Calculated properties

HSE06 run on (010)-oriented monoclinic AuSrSbTe₃ surface (No. 11), 8.8 Å film finished: calculated band-gap energy = 1.38 eV